Simulation summary

An N atom (bonded to N, and to Ni of the surface) of intact adsorbed N2 on bare NiSi(010), in the setting Pnma, whose b is the shortest axis (coverage 0.89 per nm²) was studied in r2SCAN ΔSCF on r2SCAN+rVV10 geometries (remark: its lab check passed, but had no case like this; the thin slab distorts; the surface is metastable, as it has a lower form), where its N 1s core-level binding energy relative to E_F (calibrated against one experimental peak) equals 400.70 eV.